Calculated properties

ferroelectric lithium niobate by DD-RSH-CAM with spin-orbit coupling → calculated electronic band gap 6.0 eV; vs observed: optical gap = 3.7 eV (single crystal)
Bi2Sn3Se6 (#166) by PBE0 → Eg^PBE0 0.74 eV
MgRhP (#194) by r²SCAN+rVV10 → V/N 16 Å³/atom
Sc2GeAs (Cmcm) by r2SCAN → compression modulus 92 GPa
HfZn2Ga (#123) by r2SCAN → net magnetic moment μ 0.0 μB/atom
lanthanum platinum borocarbide (#139), (112) surface by r2SCAN → surface energy 1.1 J m-2
KAlSb4 (#62) by strained cells' levels (r²SCAN, without spin-orbit coupling) → deformation potential constant E1 for electrons 3.9 eV
MgNiBr4 (#12) by r²SCAN+rVV10 → calculated electronic band gap 2.1 eV
BaCr2O4 (#59) by r²SCAN, Reuss's bound at 300 K → r2SCAN Reuss-averaged bulk modulus at 300 K 124.0 GPa
K2MgTe2 (Ibam), (130) surface by r²SCAN+rVV10 → surface energy 0.3 J m-2
Hf3SnO8 (#3), (111) surface by r2SCAN → surface energy 1.5 J m-2
Sr2CuGeSi2 (#69) by r2SCAN → formation energy -0.6 eV per atom